Simulation summary

When GeS2 (phase not stated) at ambient pressure is measured, the band gap is 3.4 eV. rSCAN gives GeS2 (I-42d) (at 6 GPa) a calculated band gap of 2.23 eV.

r2SCAN predicts that BeCu2SiS4 (I-42m) (+3% biaxial strain in the (100) plane, other dimensions held) has a mean distance to the nearest neighbour of 2.221 Å, a shortest distance from Si to its first shell of neighbours of 2.184 Å and a longest distance from Si to its first shell of neighbours of 2.184 Å.

MACE-MPA-0 (machine-learned potential) predicts that TaVMn2 (Cmmm) has a volume of 13.2 Å³ per atom.

PBEsol predicts that ZrTi2VGe2 (P4mm) has an elastic constant C33 of 286.9 GPa, an elastic constant C44 of 63.18 GPa, a Drude plasma energy (mean over directions) of 3.432 eV, a Drude plasma energy (in the basal plane) of 3.840 eV, a Drude plasma energy (along c) of 2.417 eV and a resistivity times mean free path, ρλ (mean over directions) of 12.23 10⁻¹⁶ Ω m².